DFT results

| formula | system | functional | remark | nearest-neighbor Nb–N distance [Å] | distance from Nb to each of its 2nd to 3rd closest N neighbors [Å] | 4th shortest Nb–N interatomic distance [Å] |
|---|---|---|---|---|---|---|
| GaN (gallium nitride) | Nb at the Ga position, q = +1, spin S = 1/2 | DFT-PBEsol | from a small supercell, whose images affect the defect strongly | 1.97 | 2.00 | 2.04 |